DFT results

| Compound | System | Method | Remark | 0/-1 CTL referenced to the 4H-SiC VBM [eV] | E_CBM − ε(0/-1) in 4H-SiC [eV] | Et − Ev (0/-1), a-SiO2 [eV] | Conduction band minimum of amorphous SiO2 minus the (0/-1) charge transition level [eV] | 0/-2 CTL referenced to the 4H-SiC VBM [eV] | E_CBM − ε(0/-2) in 4H-SiC [eV] |
|---|---|---|---|---|---|---|---|---|---|
| a regular C-C bond near the interface of SiO2 on the polar faces of 4H-SiC (model 4) | 1.1 Å into the 4H-SiC from interface 1, the Si face, (0001), of 4H-SiC against SiO2, at a site bonded to 1 C + 3 Si | HSE06 hybrid DFT | one site in one model; one charge is only metastable; this method missed its lab check | 4.35 | -1.22 | 6.87 | 0.60 | 4.03 | -0.90 |